Computed values

Q: What does PBE0-D3(BJ)//ωB97X-D3(BJ) give for dissociative electron attachment to gas-phase RuS3 yielding S⁻ and RuS2 (remark: not checked against measurements; the double hybrid and the other functionals disagree; a ground state's spin is unsure)?
A: The reaction threshold energy from thermochemistry at 0 K is 1.76 eV.